Q: What does r2SCAN give for a neutral Mg-on-Al antisite (Mg_Al) in tetragonal AlRh2Mg (space group P4/mmm) (supercell size: 32 atoms, reference: pure elements)?
A: The formation energy E_f is 1.62 eV.

Task: estimate the MACE-MPA-0 (machine-learned potential) result for a neutral In vacancy defect (Vac_In) (next to 3 Ag, 6 In, 1 Ni and 1 Pd) in trigonal In9Ag3Ni2Pd (space group P3m1) (supercell size: 45 atoms, reference: pure elements).
Answer: formation energy E_f 0.94 eV

Q: What does PET-OMat-S (machine-learned potential) give for a neutral Mg vacancy defect (Vac_Mg) (site 1 of 4) in trigonal ordered Ba0.75Sr0.25Mg2 (space group P3m1) (supercell size: 36 atoms, reference: pure elements)?
A: The formation energy E_f is 0.63 eV.

Q: What does HSE06 give for a neutral Rh-on-Ga antisite in La3Rh4Ga2 (space group C2/m) (27-atom cell, from the pure elements) (remark: doubtful: it includes the strain energy of another functional's geometry)?
A: The formation energy E_f is 0.99 eV.

Q: What does r²SCAN+D3(BJ) give for a neutral W-on-Ta antisite (W_Ta) in orthorhombic WNb2TaSe8 (space group Pmm2) (supercell size: 48 atoms, reference: pure elements)?
A: The formation energy E_f is 0.81 eV.

Q: What does HSE06 give for a neutral He interstitial (He_i) in trigonal RhBaO6I (space group P312) (supercell size: 27 atoms, reference: pure elements) (remark: doubtful: it includes the strain energy of another functional's geometry)?
A: The formation energy E_f is 0.26 eV.

Task: estimate the r2SCAN result for a neutral C interstitial in LaPd2GaGe (space group P4/nmm) (30-atom cell, from the pure elements).
Answer: formation energy E_f 2.38 eV

Task: estimate the r2SCAN result for a neutral In-on-Sb antisite (site 2 of 2) in In4AsSb3 (space group P-1) (32-atom cell, from the pure elements).
Answer: formation energy E_f -0.13 eV

Task: estimate the WC result for a neutral B interstitial in Ca3Zn (space group Cmcm) (24-atom cell, Ca-rich) (remark: doubtful: it includes the strain energy of another functional's geometry).
Answer: formation energy E_f 0.72 eV

Q: What does TM give for a neutral S vacancy (site 2 of 2) in YAgS2 (space group C2/m) (32-atom cell, from the pure elements) (remark: doubtful: it includes the strain energy of another functional's geometry)?
A: The formation energy E_f is 3.29 eV.

Q: What does r²SCAN+D3(BJ)+SOC give for a neutral C vacancy defect (Vac_C) in rhombohedral Nb5TiC3 (space group R3) (supercell size: 36 atoms, reference: pure elements) (remark: doubtful: it includes the strain energy of another functional's geometry)?
A: The formation energy E_f is 3.02 eV.

Task: estimate the PBEsol result for a neutral Mo vacancy (5-fold site) in Ta3WMo2N4 (space group P4mm) (40-atom cell, from the pure elements) (remark: doubtful).
Answer: formation energy E_f 1.02 eV

Q: What does PBEsol+D3(BJ) give for a neutral C vacancy defect (Vac_C) (site 6 of 6) in monoclinic C6NH6Br3 (space group P21/m) (supercell size: 32 atoms, reference: pure elements) (remark: doubtful: it includes the strain energy of another functional's geometry)?
A: The formation energy E_f is 3.68 eV.

Task: estimate the r²SCAN+SOC result for a neutral C interstitial in CaRhN (space group P42/mmc) (24-atom cell, from the pure elements).
Answer: formation energy E_f 1.71 eV

Task: estimate the PBEsol result for a neutral Al-on-Ta antisite in TaAl7 (space group Fm-3m) (64-atom cell, Al-rich) (remark: doubtful).
Answer: formation energy E_f -0.47 eV

Task: estimate the LDA result for a neutral H interstitial (H_i) in orthorhombic ordered ScAs0.25Sb0.75 (space group Cmmm) (supercell size: 32 atoms, reference: pure elements) (remark: doubtful: it includes the strain energy of another functional's geometry).
Answer: formation energy E_f 0.47 eV

Q: What does r²SCAN-L give for a neutral Ti vacancy defect (Vac_Ti) (site 3 of 3) in tetragonal Ru6NbTa2Ti3 (space group I4mm) (supercell size: 24 atoms, reference: pure elements) (remark: doubtful: it includes the strain energy of another functional's geometry)?
A: The formation energy E_f is 1.63 eV.

Q: What does HSE06 give for a neutral Cd vacancy in K2CdSn (space group Cmcm) (32-atom cell, from the pure elements)?
A: The formation energy E_f is 1.51 eV.

Task: estimate the HSE06 result for a neutral As vacancy (site 2 of 4) in In6GaAs7 (space group I-4m2) (28-atom cell, from the pure elements) (remark: doubtful: it includes the strain energy of another functional's geometry).
Answer: formation energy E_f 2.94 eV

Task: estimate the r²SCAN+rVV10 result for a neutral Pt vacancy defect (Vac_Pt) (site 1 of 4) in monoclinic Ni3Pt4CoSi8 (space group Pm) (supercell size: 32 atoms, reference: pure elements) (remark: doubtful: it includes the strain energy of another functional's geometry).
Answer: formation energy E_f 2.38 eV

Q: What does PET-MAD-S 1.6 (machine-learned potential) give for a neutral Ru vacancy in Ti5Ru4Cu (space group P4/m) (30-atom cell, from the pure elements)?
A: The formation energy E_f is 2.54 eV.

Task: estimate the vdW-DF3-opt1 result for a neutral Sb-on-In antisite (Sb_In) in trigonal AlInPSb (space group P3m1) (supercell size: 36 atoms, reference: pure elements) (remark: doubtful: it includes the strain energy of another functional's geometry).
Answer: formation energy E_f 1.24 eV

Task: estimate the HSE06 result for a neutral Cu vacancy defect (Vac_Cu) in trigonal barium cuprate (space group P3121) (supercell size: 36 atoms, reference: pure elements) (remark: doubtful: it includes the strain energy of another functional's geometry).
Answer: formation energy E_f 1.20 eV

Task: estimate the PBEsol result for a neutral Rh vacancy in RhAuCuZn (space group F-43m) (32-atom cell, from the pure elements).
Answer: formation energy E_f 0.84 eV